First-principles data

Compound, Case, Theory, Remark, Result
polar o-phase of HfO₂ (Pca2₁), "(111) film, +2% biaxial strain, homogeneous switching with exchange of the polar and spacer layers", r2SCAN, not checked against measurements, polarization reversal barrier 41.4 meV per formula unit; Psp (half the switching charge along c) 46.3 μC cm⁻²
"HfO₂:Te (Pca2₁, Te on 12.5% of cation sites)", "zero external stress, single Hf₂₈Te₄O₆₄ SQS cell, concerted ferroelectric switching by O migration across the cation layers via Pbcm", r2SCAN, not checked against measurements, polarization reversal barrier 187.2 meV per formula unit; total energy change on polarization reversal with the dopant configuration frozen -1.3 meV per formula unit; Psp (half the switching charge along c) 77.0 μC cm⁻²
"Pca2₁ HfO₂ with 12.5% Yb on cation sites, compensated by vacancies on 3.12% of O sites", "zero external stress, single Hf₂₈Yb₄O₆₂ SQS cell, concerted ferroelectric switching via tetragonal geometry", LDA, not checked against measurements, polarization reversal barrier 31.5 meV per formula unit; total energy change on polarization reversal with the dopant configuration frozen 28.7 meV per formula unit; Psp (half the switching charge along c) 40.0 μC cm⁻²
polar orthorhombic (Pca21) HfO2 with Sr on 3.12% of the cation sites and compensating vacancies on 1.56% of the O sites, "(001) film at +1% biaxial strain, one quasi-random Hf31SrO63 cell, uniform polarization reversal through the tetragonal structure", HSE06 on r2SCAN+rVV10 geometries, "not checked against measurements; the tetragonal structure is no minimum here, so the path may pass by others", polarization reversal barrier 73.5 meV per formula unit